HSE06 predicts that KHgAuSnTe4 (space group C2) has a calculated VBM–CBM gap of 1.43 eV.

r2SCAN gives TmY7Ac8O24 (space group P1) (remark: 4f levels left out) a calculated VBM–CBM gap of 4.48 eV.